Computed values

clean Cu(111), reaction [C8H17S]* + Ru(EtCp)2 → EtCp* + [C8H17S]Ru(EtCp) (Ru(EtCp)2 = bis(ethylcyclopentadienyl)ruthenium) at a full inhibitor layer of 1-octanethiol (bound by OctSH → C8H17S* + ½ H2; 6.1 per nm²), less one molecule per cell,, 1.48 nm² slab cell, gas phase at 10 Pa by transition-state theory on optB88-vdW//r2SCAN+rVV10 (remark: not checked against measurements; a higher saddle may lie on the way; an inhibitor lifts off the surface, over an unknown barrier; from a constrained structure, not a true saddle; includes a rearrangement of the surface; the top may be a constrained point on the way into the layer; with estimated vibrations) → log10 of the net rate per site in s⁻¹, ignoring competing reactions (150 °C) -37.0, log10 of the net rate per site in s⁻¹, ignoring competing reactions (250 °C) -29.1, log10 of the net rate per site in s⁻¹, ignoring competing reactions (350 °C) -23.6
amorphous Si3N4 surface with 4.3 NH2 nm⁻² and 4.3 NH nm⁻², reaction N-H* + HfCp(NMe2)3 → N-Hf(C5H5)(NMe2)2* + HNMe2 (HfCp(NMe2)3 = (cyclopentadienyl)tris(dimethylamido)hafnium) at a full inhibitor layer of trichloro(propyl)silane (bound by Si(nPr)Cl3 + H* → SiC3H7Cl2* + HCl; 2.6 per nm²), 1.16 nm² slab cell, gas phase at 10 Pa by transition-state theory on rev-vdW-DF2//r2SCAN+rVV10 (remark: not checked against measurements; from a constrained structure, not a true saddle; its edge-sharing tetrahedra may be unusually reactive; one patch of a glass that a learned potential made; the final products' energy is unknown; the slab has a lower form; with estimated vibrations) → log10 of the net rate per site in s⁻¹, ignoring competing reactions (150 °C) -38.7, log10 of the net rate per site in s⁻¹, ignoring competing reactions (250 °C) -32.2, log10 of the net rate per site in s⁻¹, ignoring competing reactions (350 °C) -27.7
amorphous SiO2 with 4.1 OH/nm², reaction O-[C6H15Si]* + MoCl5 → O-MoCl4* + [C6H15Si]Cl at a full inhibitor layer of (tert-butyl)(dimethylamino)dimethylsilane (bound by SiMe2(tBu)(NMe2) + H* → SiC6H15* + C2H7N; 2.1 per nm²), less one molecule per cell,, 1.45 nm² slab cell, gas phase at 10 Pa by transition-state theory on rev-vdW-DF2//r2SCAN+rVV10 (remark: not checked against measurements; one patch of a glass that a learned potential made; the slab has a lower form; with estimated vibrations) → log10 of the net rate per site in s⁻¹, ignoring competing reactions (250 °C) -12.1, log10 of the net rate per site in s⁻¹, ignoring competing reactions (400 °C) -9.6, log10 of the net rate per site in s⁻¹, ignoring competing reactions (550 °C) -8.0
clean W(110), reaction HfCl4 → HfCl3* + Cl* at a full inhibitor layer of (dimethylamino)dimethyl(octyl)silane (bound by SiMe2(nOct)(NMe2) → SiC11H26N* + CH3*; 1.3 per nm²), less one molecule per cell,, 1.48 nm² slab cell, gas phase at 10 Pa by transition-state theory on rev-vdW-DF2//r2SCAN+rVV10 (remark: not checked against measurements; the product can fall back, so it assumes a further step that takes 1 s; with estimated vibrations) → log10 of the net rate per site in s⁻¹, ignoring competing reactions (150 °C) 3.3, log10 of the net rate per site in s⁻¹, ignoring competing reactions (250 °C) 2.8, log10 of the net rate per site in s⁻¹, ignoring competing reactions (350 °C) 2.4
amorphous HfO2 with 6.7 OH per nm², reaction O-H* + BCl3 → O-BCl2* + HCl, 1.19 nm² cell, gas at 10 Pa by transition-state theory on optB88-vdW//r2SCAN+rVV10 (remark: r2SCAN+rVV10 missed its lab check on sticking probabilities; includes a surface proton's move; one patch of a glass that a learned potential made; the adsorbed product is no minimum; the products lie above the transition state; the saddle covers only an earlier part of the step; with estimated vibrations) → log10 of the net rate per site in s⁻¹, ignoring competing reactions (150 °C) 4.2, log10 of the net rate per site in s⁻¹, ignoring competing reactions (250 °C) 4.3, log10 of the net rate per site in s⁻¹, ignoring competing reactions (350 °C) 4.3, log10 of the net rate per site in s⁻¹, ignoring competing reactions (450 °C) 4.3
amorphous Al2O3 with 7.2 OH per nm², reaction PH3 → PH2* + H* (with the H going to the surface's O), 1.11 nm² cell, gas at 10 Pa by transition-state theory on rev-vdW-DF2//r2SCAN+rVV10 (remark: this method missed its lab check on sticking probabilities; includes a surface proton's move; one patch of a glass that a learned potential made; other bonds change too; the product can fall back, so it assumes a further step that takes 1 s; the slab has a lower form) → log10 of the net rate per site in s⁻¹, ignoring competing reactions (150 °C) -14.4, log10 of the net rate per site in s⁻¹, ignoring competing reactions (250 °C) -13.7, log10 of the net rate per site in s⁻¹, ignoring competing reactions (350 °C) -13.2, log10 of the net rate per site in s⁻¹, ignoring competing reactions (450 °C) -12.9
clean Ru(0001), reaction [C2H5O]* + HfCl4 → Cl* + [C2H5O]HfCl3* at a full inhibitor layer of ethanol (bound by EtOH → C2H5O* + ½ H2; 5.7 per nm²), less one molecule per cell,, 1.57 nm² slab cell, gas phase at 10 Pa by transition-state theory on optB88-vdW//r2SCAN+rVV10 (remark: not checked against measurements; an unconfirmed saddle; the separated products may be too high; with estimated vibrations) → log10 of the net rate per site in s⁻¹, ignoring competing reactions (150 °C) 4.1, log10 of the net rate per site in s⁻¹, ignoring competing reactions (250 °C) 3.8, log10 of the net rate per site in s⁻¹, ignoring competing reactions (350 °C) 3.4
clean TiN(100), reaction Mo(PhEt)2 → C16H19Mo* + H* (by C-H scission, on the surface's metal atoms; Mo(PhEt)2 = bis(ethylbenzene)molybdenum) at a full inhibitor layer of butanal (bound by butanal → C4H7O* + ½ H2; 5.6 per nm²), less one molecule per cell,, 1.78 nm² slab cell, gas phase at 10 Pa by transition-state theory on r2SCAN+rVV10 (remark: not checked against measurements; from a constrained structure, not a true saddle; the final products' energy is unknown; with estimated vibrations) → log10 of the net rate per site in s⁻¹, ignoring competing reactions (150 °C) -19.5, log10 of the net rate per site in s⁻¹, ignoring competing reactions (250 °C) -16.1, log10 of the net rate per site in s⁻¹, ignoring competing reactions (350 °C) -13.8
clean Mo(110), reaction [O]* + Ru(tmm)(CO)3 → [O]Ru(tmm)(CO)2* + CO (Ru(tmm)(CO)3 = tricarbonyl(trimethylenemethane)ruthenium) at a full inhibitor layer of acetic acid (bound by AcOH → C2H3O* + O* + ½ H2; 3.9 per nm²), less one molecule per cell,, 1.54 nm² slab cell, gas phase at 10 Pa by transition-state theory on optB88-vdW//r2SCAN+rVV10 (remark: not checked against measurements; from a constrained structure, not a true saddle; the product can fall back, so it assumes a further step that takes 1 s; the top may be a constrained point on the way into the layer; with estimated vibrations) → log10 of the net rate per site in s⁻¹, ignoring competing reactions (150 °C) -3.3, log10 of the net rate per site in s⁻¹, ignoring competing reactions (250 °C) -4.4, log10 of the net rate per site in s⁻¹, ignoring competing reactions (350 °C) -4.3